First-principles data

When Ta2Ni3Rh (space group Amm2) is calculated with DFT-PBEsol, the density of states within about 0.4 eV of the Fermi energy is 0.576 states/eV per atom.

We ran r2SCAN+rVV10 on neutral Al on the Pd site (Al_Pd) in HfPdNiAl (space group P-6m2) (32-site supercell) and found that its density of states within about 0.4 eV of the Fermi energy is 0.447 states/eV per atom.

When a substitutional W impurity at the Sc site (W_Sc) in Sc4IrZn3 (space group P4/mmm) (substituted fraction x = 1/16) is calculated with HISS, the density of states within about 0.4 eV of the Fermi energy is 0.381 states/eV per atom.

When Bi5Se8 (space group F-43m) is calculated with DFT-r2SCAN, the density of states within about 0.4 eV of the Fermi energy is 0.346 states/eV per atom.

We ran r2SCAN+D3(BJ)-ATM+SOC on La2Zn4SnGe3 (space group P-4m2) and found that its density of states within about 0.4 eV of the Fermi energy is 0.373 states/eV per atom.

We ran r2SCAN+rVV10 on NiCuAl2 (space group Cm) and found that its density of states within about 0.4 eV of the Fermi energy is 0.499 states/eV per atom.

We ran DFT-r2SCAN on V6Ga2C (space group I4/mmm) (remark: doubtful: the average over energy may be far from the value at the Fermi level itself, and can even change the other way) and found that its density of states within about 0.4 eV of the Fermi energy is 0.720 states/eV per atom.

When a substitutional Cr impurity at the Ni site (Cr_Ni) in Ni2In3 (space group P-3m1) (substituted fraction x = 1/12) is calculated with DFT-r2SCAN, the density of states within about 0.4 eV of the Fermi energy is 0.340 states/eV per atom, the spin polarisation near the Fermi level is -1.33 %, the net magnetic moment of the simulation cell (spin only) is 3.974 μ_B and the largest on-site spin moment is 3.684 μ_B.

We ran DFT-HSE06 on neutral Pd on the Nb site (Pd_Nb) in Nb4Pd5 (space group I4/mmm) (27-site supercell) and found that its density of states within about 0.4 eV of the Fermi energy is 0.587 states/eV per atom.

When Nb14ZnSn (space group P4/mmm) is calculated with DFT-PBEsol, the density of states within about 0.4 eV of the Fermi energy is 1.035 states/eV per atom.

We ran HSE03+SOC on IrRhGe4 (space group I4_1/amd) and found that its density of states within about 0.4 eV of the Fermi energy is 0.347 states/eV per atom.

We ran DFT-HSE06 on a substitutional Ag impurity at the Cu site (Ag_Cu) in auricupride (AuCu3) (substituted fraction x = 1/24) and found that its density of states within about 0.4 eV of the Fermi energy is 0.230 states/eV per atom.